Computed values

We ran DFT-r2SCAN on Al_i in beta-Si3N4 (remark: the guest may have taken a host atom's site) and found that its r_min(Al–N), charge state q = 0 is 1.76 Å and its r_min(Al–N), charge state q = -1 is 1.78 Å.